We ran r²SCAN on the (101̄1) surface of Mg₃Au (space group P6₃/mmc) (Mg termination above 2 Mg) and found that its surface energy per unit area is 1.0 J/m².
We ran r²SCAN on the (101̄0) surface of Ti₂GaC MAX phase (space group P6₃/mmc) (Ti₂Ga termination above 2 C) and found that its surface energy per unit area is 2.6 J/m².
We ran r²SCAN on the (0001) surface of HfCo6Ge6 (space group P6/mmm) (ending in half a plane of Ge over Ge) and found that its surface energy per unit area is 1.8 J/m².
When the (111) surface of ScNi (space group Pm3̄m) (half a layer of Ni termination above Sc) is calculated with r²SCAN, the surface energy per unit area is 1.7 J/m².